Calculated properties

Pt5Ni in P4/mmm (ferromagnetic) was studied in vdW-DF2 (remark: doubtful), where its magnetization M equals 0.18 μB/atom.